DFT results

| compound | symmetry | method | result |
|---|---|---|---|
| Al$_2$Cl$_8$GaRb | R-3 | r²SCAN+rVV10 | magnitude of the Ga quadrupole coupling constant 0.139 MHz; highest ν$_{NQR}$(Ga) 0.070 MHz; aluminum electric field gradient (V$_{zz}$) -0.148 ×10²¹ V/m²; EFG asymmetry parameter η at the Al site 0.00; magnitude of the Al quadrupole coupling constant 0.524 MHz; highest ν$_{NQR}$(Al) 0.157 MHz |
| Ba$_2$CuF$_{14}$Mo$_2$ | C2/c | r²SCAN+U | magnitude of the Cu quadrupole coupling constant 73.3 MHz; highest ν$_{NQR}$(Cu) 36.8 MHz; molybdenum electric field gradient (V$_{zz}$) -10.8 ×10²¹ V/m²; EFG asymmetry parameter η at the Mo site 0.48; magnitude of the Mo quadrupole coupling constant 5.73 MHz; highest ν$_{NQR}$(Mo) 1.65 MHz |
| AuBa$_6$PdPt | P-31c | r2SCAN meta-GGA | magnitude of the Pd quadrupole coupling constant 8.95 MHz; highest ν$_{NQR}$(Pd) 2.69 MHz |
| CoGaMg | Imma | r2SCAN meta-GGA | magnitude of the Co quadrupole coupling constant 14.9 MHz; highest ν$_{NQR}$(Co) 3.14 MHz; gallium electric field gradient (V$_{zz}$) -8.36 ×10²¹ V/m²; EFG asymmetry parameter η at the Ga site 0.81; magnitude of the Ga quadrupole coupling constant 34.6 MHz; highest ν$_{NQR}$(Ga) 19.1 MHz |
| O$_4$SbSc | Cmmm | r2SCAN meta-GGA | magnitude of the Sb quadrupole coupling constant 161 MHz; highest ν$_{NQR}$(Sb) 43.0 MHz |
| CoDy₃GaS₇ | P6₃ | r2SCAN meta-GGA | magnitude of the Ga quadrupole coupling constant 1.49 MHz; highest ν$_{NQR}$(Ga) 0.752 MHz |
| Co$_3$CuGe$_4$La$_2$ | P-4m2 | r2SCAN meta-GGA | magnitude of the Cu quadrupole coupling constant 3.14 MHz; highest ν$_{NQR}$(Cu) 1.57 MHz |
| Sc4SnC2S | P-6m2 | r2SCAN meta-GGA | magnitude of the S quadrupole coupling constant 3.86 MHz; highest ν$_{NQR}$(S) 1.93 MHz |
| CuInZrTe3 | Pnma | r²SCAN+rVV10 | magnitude of the In quadrupole coupling constant 75.2 MHz; highest ν$_{NQR}$(In) 12.4 MHz; zirconium electric field gradient (V$_{zz}$) -3.58 ×10²¹ V/m²; EFG asymmetry parameter η at the Zr site 0.16; magnitude of the Zr quadrupole coupling constant 15.2 MHz; highest ν$_{NQR}$(Zr) 4.54 MHz |
| CaGaPRu$_2$ | I4mm | r2SCAN meta-GGA | magnitude of the Ru quadrupole coupling constant 98.8 MHz; highest ν$_{NQR}$(Ru) 29.4 MHz; gallium electric field gradient (V$_{zz}$) 5.63 ×10²¹ V/m²; EFG asymmetry parameter η at the Ga site 0.00; magnitude of the Ga quadrupole coupling constant 23.3 MHz; highest ν$_{NQR}$(Ga) 11.6 MHz |
| Ba$_2$O$_6$RhZn | Fm-3m | r2SCAN meta-GGA | magnitude of the O quadrupole coupling constant 6.46 MHz; highest ν$_{NQR}$(O) 1.94 MHz |
| VMo2 | I4/mmm | r2SCAN meta-GGA | magnitude of the Mo quadrupole coupling constant 0.091 MHz; highest ν$_{NQR}$(Mo) 0.027 MHz |
| Y3Ag3Ge2Si | P-62m | r2SCAN meta-GGA | magnitude of the Ge quadrupole coupling constant 36.9 MHz; highest ν$_{NQR}$(Ge) 6.15 MHz; silicon electric field gradient (V$_{zz}$) 1.87 ×10²¹ V/m²; EFG asymmetry parameter η at the Si site 0.00 |
| Ba$_6$CuIn$_2$N | C2/m | r2SCAN meta-GGA | magnitude of the In quadrupole coupling constant 66.5 MHz; highest ν$_{NQR}$(In) 10.6 MHz; nitrogen electric field gradient (V$_{zz}$) -0.18 ×10²¹ V/m²; EFG asymmetry parameter η at the N site 0.52; magnitude of the N quadrupole coupling constant 0.087 MHz; highest ν$_{NQR}$(N) 0.076 MHz |
| Bi$_2$CuMnS$_5$ | Cmc2$_1$ | r2SCAN meta-GGA | magnitude of the Mn quadrupole coupling constant 5.34 MHz; highest ν$_{NQR}$(Mn) 1.47 MHz |
| LiRbSe$_3$Ti | C2/c | r²SCAN+rVV10 | magnitude of the Li quadrupole coupling constant 0.042 MHz; highest ν$_{NQR}$(Li) 0.024 MHz; titanium electric field gradient (V$_{zz}$) 0.97 ×10²¹ V/m²; EFG asymmetry parameter η at the Ti site 0.50; magnitude of the Ti quadrupole coupling constant 5.80 MHz; highest ν$_{NQR}$(Ti) 1.21 MHz |
| Cs3LaBi2O6 | P-3m1 | r²SCAN+rVV10 | magnitude of the Bi quadrupole coupling constant 507 MHz; highest ν$_{NQR}$(Bi) 84.5 MHz; oxygen electric field gradient (V$_{zz}$) 8.34 ×10²¹ V/m²; EFG asymmetry parameter η at the O site 0.08; magnitude of the O quadrupole coupling constant 5.16 MHz; highest ν$_{NQR}$(O) 1.55 MHz |
| Na$_3$S$_8$Tm$_3$Zr | R-3m | r2SCAN meta-GGA | magnitude of the Zr quadrupole coupling constant 3.97 MHz; highest ν$_{NQR}$(Zr) 1.19 MHz |
| Hf$_2$Si$_2$V | P4/mbm | r2SCAN meta-GGA | magnitude of the V quadrupole coupling constant 1.56 MHz; highest ν$_{NQR}$(V) 0.322 MHz; silicon electric field gradient (V$_{zz}$) 2.04 ×10²¹ V/m²; EFG asymmetry parameter η at the Si site 0.19 |
| NaEuTi2O6 | Pmn21 | r2SCAN meta-GGA | magnitude of the Ti quadrupole coupling constant 6.86 MHz; highest ν$_{NQR}$(Ti) 1.43 MHz |
| AcCl$_6$NaSr | P4$_2$nm | r²SCAN+rVV10 | magnitude of the Sr quadrupole coupling constant 19.4 MHz; highest ν$_{NQR}$(Sr) 3.17 MHz; actinium electric field gradient (V$_{zz}$) 15.1 ×10²¹ V/m²; EFG asymmetry parameter η at the Ac site 0.75 |
| gamma-H$_3$NiZr | - | r2SCAN meta-GGA | magnitude of the Ni quadrupole coupling constant 8.06 MHz; highest ν$_{NQR}$(Ni) 4.04 MHz |
| InLaPt$_2$ | R-3m | r2SCAN meta-GGA | magnitude of the In quadrupole coupling constant 353 MHz; highest ν$_{NQR}$(In) 58.8 MHz |
| La3Co2Ga2 | Immm | r2SCAN meta-GGA | magnitude of the Ga quadrupole coupling constant 18.4 MHz; highest ν$_{NQR}$(Ga) 9.39 MHz |